First-principles data

Task: estimate the r2SCAN+rVV10 result for a single Fe adatom at an A step (with a square microfacet) of Zn(0001) (remark: this method missed its lab check on barriers; the adatom is metastable, as it's lower once it enters or rearranges the surface; it may sink or react before it hops; probably depends on the cell's size).
Answer: barrier for descending the step by a hop, from its upper edge 0.159 eV and barrier for descending the step by exchange, from its upper edge 0.008 eV

Task: estimate the r2SCAN result for a vacant aluminum site paired with the hydrogen interstitial in rhombohedral perovskite LaAlO<sub>3</sub> (charge state -2) (remark: such values missed their lab check).
Answer: initial-state O 1s binding-energy shift from the perfect crystal (one atom 1.4 Å from the defect's centre) 0.88 eV, initial-state O 1s binding-energy shift from the perfect crystal (mean over 2 atoms 2.0 Å from the defect's centre) -0.86 eV, initial-state O 1s binding-energy shift from the perfect crystal (mean over 2 atoms 2.1 Å from the defect's centre) -0.93 eV and initial-state O 1s binding-energy shift from the perfect crystal (one atom 2.5 Å from the defect's centre) -0.87 eV

Q: What does r2SCAN+rVV10 give for Pca2₁ HfO<sub>2</sub> with 12.5% Y on cation sites, compensated by vacancies on 3.12% of O sites ((001)-oriented film at +2% biaxial strain, single Hf<sub>28</sub>Y<sub>4</sub>O<sub>62</sub> special quasirandom structure) (remark: not checked against measurements)?
A: The mean static permittivity (at fixed strain) is 23.6, the static permittivity normal to the film (at fixed strain) is 25.5, the mean optical permittivity is 4.57, the static permittivity along the long axis a (at fixed strain) is 20.1, the static permittivity along b (at fixed strain) is 25.1 and the static permittivity along the polar axis c (at fixed strain) is 25.5.

Q: What does r2SCAN with half a core hole give for an O atom (neighbours Ga at 1.90 Å (which has 4 O), In at 2.11 Å (5 O), In at 2.21 Å (6 O), Zn at 2.25 Å (5 O); 3.72 Å from the defect) at an O vacancy (charge 0; the missing O was bonded to 2 In, 1 Ga and 1 Zn; nearest metals Ga at 2.2 Å, Zn at 2.2 Å, In at 2.3 Å, In at 2.6 Å and In at 3.0 Å) in non-crystalline In–Ga–Zn oxide with [In]:[Ga]:[Zn] = 2:1:1 (remark: such values missed their lab check; a learned potential made the glass; includes a lasting rearrangement of the glass)?
A: The shift of the onset of the O K-edge absorption (relative to the same atom without the defect) is 0.39 eV and the shift of the centroid of the O K-edge absorption (relative to the same atom without the defect) is -0.08 eV.

Task: estimate the ωB97M-V/C-PCM//B3LYP-D4 result for OH⁻ attack on a GaCl<sub>2</sub>(H<sub>2</sub>O)-OGa(OH)<sub>2</sub>(H<sub>2</sub>O) cluster representing Ga<sub>2</sub>O<sub>3</sub> with Ga–O bond rupture in aqueous medium (hydrolytic pathway, 1 M etchant, 3 added explicit waters) (remark: this method missed its lab check; the change with temperature is unreliable; the metal has fewer neighbors than in many solids, so may react far more easily than its film; the metal may hold too few waters; ωB97M-V's barriers on metals are below measured ones; forms with a further bridge, which can be much lower, were left out).
Answer: log10 of the Eyring rate per bond in s⁻¹ (80 °C, 1 mol/L of etchant) 9.2

Q: What does LAK on r2SCAN geometries give for a Zn atom (bonded to 4 O; 3.24 Å from the defect) at an O vacancy (charge 0; the missing O was bonded to 1 Ga and 2 Zn; nearest metals Ga at 1.5 Å, Zn at 1.7 Å, Zn at 2.2 Å, Zn at 3.1 Å and Zn at 3.2 Å) in non-crystalline In–Ga–Zn oxide with [In]:[Ga]:[Zn] = 1:1:4 (remark: such values missed their lab check; a learned potential made the glass; the sign means little, as η is near 1)?
A: The quadrupole coupling C_Q of ⁶⁷Zn is 15.8 MHz.

Q: What does PBEsol give for the band of the In-O stretch of OH bonded to Al and In (mixed with the bend of OH bonded to Al and In; the higher in wavenumber of 2 such; one mode per cell) at the reacting site before the step O-H* + O-AlMe2* → (O)2AlMe* + CH4 (earlier: AlMe3 monomer binds at O-H and loses Me as CH4) on amorphous InGaZnO4 with 6.9 OH per nm² (1.2 nm² cell) (remark: not checked against measurements; one small patch, and a learned potential made the glass)?
A: The infrared intensity (per cell, field normal to the surface) is 1.7 km/mol.

Q: What does binary-encounter-Bethe (BEB) theory on G0W0 levels//ωB97X-D3(BJ) give for gaseous AlF2Br (name: bromodifluoroaluminium) (remark: not checked against measurements)?
A: The electron energy at the peak of the ionization cross section is 82 eV.